Calculated properties

With r²SCAN, we obtain for Hf2Co17 [R-3m] a hafnium 5d density of states at the Fermi energy per eV per hafnium atom of 0.55 and a cobalt 3d density of states at the Fermi energy per eV per cobalt atom of 0.62.
With r²SCAN, we obtain for Dy2Rh3Ge5 [Ibam] a dysprosium 5d density of states at the Fermi energy per eV per dysprosium atom of 0.47, a rhodium 4d density of states at the Fermi energy per eV per rhodium atom of 0.58, a germanium 4s density of states at the Fermi energy per eV per germanium atom of 0.044 and a germanium 4p density of states at the Fermi energy per eV per germanium atom of 0.27.